Computed values

silver(I) iodide (P63mc), V(I)^× (site 1 of 2), supercell of 32 atoms / rVV10 (remark: doubtful: the moment doesn't fit the electron count, so bands are partly filled on this k-mesh) / net spin magnetisation per cell 0.556 μB / largest local spin magnetic moment μ_spin 0.057 μB
Th2N2S (P-3m1) / HSE06 / computed min. direct gap 2.591 eV
MgTiZn2 (Fm-3m) / PBEsol+DMFT / largest screened d-shell local moment in the paramagnetic phase 0.368 μB / instantaneous d-shell moment (maximum over sites) 1.857 μB / mass enhancement factor 1.293
Mg3Y4Bi (R-3m), (11-20) face, 10.6 Å thick film / r²SCAN / mean nearest-neighbor separation 3.199 Å / z_max − z_min of the slab's atomic positions 8.662 Å / shortest interatomic contact 3.130 Å
Ni6InSn (P4/mmm) / LDA / near-Fermi-level density of states (DOS, window half-width ≈ 0.4 eV) 1.145 states/eV per atom / spin polarisation in the vicinity of the Fermi level -2.02 % / largest local spin magnetic moment μ_spin 0.023 μB
ordered SrSe0.25Te0.75 (Cmmm) / PET-OMAD-S (machine-learned potential) / cell volume per atom 34.4 A^3/atom
WC-type ZrSe / PBEsol / near-Fermi-level density of states (DOS, window half-width ≈ 0.2 eV) 0.110 states/eV per atom
Y3Ag2Al (P4/mmm) / SOGGA / computed bandgap 0.00 eV
A15 V3Au (Pm-3n), Mo(Au), 1-in-8 replacement / PBEsol / substitution energy E_sub -0.20 eV
Nb4Au (C2/m), (100) face, 13.4 Å thick film / HSE06 / computed bandgap 0.00 eV
AuZnGe (F-43m), Ni(Zn), 1-in-8 replacement / r²SCAN / substitution energy E_sub 0.82 eV
YPdGe2 (C2/m) / r²SCAN / near-Fermi-level density of states (DOS, window half-width ≈ 0.4 eV) 0.322 states/eV per atom
IrPTe (Pca21) / PET-OMAD-S (machine-learned potential) / bulk modulus K 157 GPa
Rb2P3 (Fmmm), V(P)^× (site 2 of 2), P-rich limit, 30-atom supercell / r²SCAN / ΔEf 1.81 eV
Ga2AlAs3 (C2) / LDA / computed min. direct gap 0.917 eV
PtNi7Ge8 (Cm) / r²SCAN / cell parameter a 10.74 Å / unit-cell edge length b 6.960 Å / cell parameter along the c axis 5.871 Å
Sc3CoAl3Sn2 (P-62m) / PBEsol / computed bandgap 0.00 eV
VTlF2 (R-3m), (11-20) face, 9.8 Å thick film / r²SCAN+D3(BJ)-ATM / magnetic moment per atom 0.76 μB/atom
Pt3Al (Pm-3m), Sn(Al), 1-in-8 replacement / HSE06 / substitution energy E_sub 1.25 eV
BaCdS2 (Pnma) / r²SCAN / computed largest gap near EF 2.271 eV / computed E_LUMO − E_HOMO 2.271 eV
potassium fluorozirconate (C2/c), (110) face, 11.3 Å thick film / PBEsol / γ_surf 0.30 J/m^2
Ta5Cu4Ge4 (P-1) / PBEsol / near-Fermi-level density of states (DOS, window half-width ≈ 0.4 eV) 0.299 states/eV per atom
Sc4Pd2Al (R-3m), (0001) face, 22.0 Å thick film / WC (remark: doubtful: it includes the strain energy of another functional's geometry) / γ_surf 1.01 J/m^2
Nb5Ga3 (I4/mcm) / r²SCAN / cell parameter a 10.31 Å / cell parameter along the c axis 5.062 Å / theoretical density 8.313 g/cm^3 / mean nearest-neighbor separation 2.673 Å / shortest interatomic contact 2.531 Å; vs experiment: a = 10.306, c = 5.07 Å (W5Si3 type)